isolated Mo⁰–Os⁰ atom pair, lowest electronic state found; scalar-relativistic r2SCAN; highest occupied orbital eigenvalue εH at 0.35 Å: -2.78 eV; highest occupied orbital eigenvalue εH at 0.4 Å: -3.02 eV; highest occupied orbital eigenvalue εH at 0.45 Å: -3.22 eV; highest occupied orbital eigenvalue εH at 0.5 Å: -3.39 eV; highest occupied orbital eigenvalue εH at 0.6 Å: -2.38 eV; highest occupied orbital eigenvalue εH at 0.7 Å: -3.79 eV